{"formula": "I4/mmm NbPd3(112) on Pca21 HfO2(210)", "xc": "r²SCAN+rVV10 with HSE06 band edges", "remark": "this method failed a lab check: a barrier's change between two metals on one substrate", "Ec − EF at the interface [eV]": 2.23, "EF − Ev at the interface [eV]": 3.81}
{"formula": "Cd₀.₅Hg₀.₅Se/AlSb on a (110) InAs substrate", "xc": "HSE06 + SOC", "valence band discontinuity ΔEv (positive if higher in Cd0.5Hg0.5Se) [eV]": -0.767, "theoretical band gap of Cd0.5Hg0.5Se [eV]": 0.513, "theoretical band gap of AlSb [eV]": 1.362}
{"formula": "Fm3̄m Pt (111)/R3̄m Bi₂Se₃ (0001) stack", "xc": "r²SCAN+rVV10", "remark": "this method failed a lab check: work of separation", "work of separation [J/m²]": 1.15}
{"formula": "fluorine interstitial at the TiGe₂(010)/Ge(001) interface", "case": "1.24 × 10¹⁴ atoms per square centimeter", "xc": "DFT-r2SCAN", "remark": "another sort of site lies lower; the contact is strongly strained; an idealized interface; this method failed its lab check", "energy of segregation from the germanium interior to the interface [eV]": -1.59, "segregation energy from bulk TiGe₂ [eV]": -1.35, "impurity energy in bulk TiGe₂ relative to bulk germanium [eV]": -0.24}
{"formula": "GaN covered by a-Ta₀.₇Mg₀.₃O₂.₀₅", "xc": "dielectric-dependent PBE0", "remark": "a learned potential made the glass", "theoretical band-gap energy of the gate insulator [eV]": 5.968}
{"formula": "Pm3̄m LaPd₃ (111)/P6₃/mmc InGaO₃ (0001) stack", "xc": "r²SCAN+rVV10", "shortest distance across the interface [angstrom]": 2.16, "interface dipole barrier [eV]": -1.14}
{"formula": "TiSi2 on Si(001), with segregated Ba", "xc": "DFT-r2SCAN", "γ_int [J/m²]": 1.51}
{"formula": "phosphorene on Mo0.5W0.5Se2", "xc": "r²SCAN+rVV10 with HSE06 band edges", "remark": "this method failed a lab check: barrier for holes", "valence band discontinuity ΔEv (positive if higher in Mo₀.₅W₀.₅Se₂) [eV]": -0.077}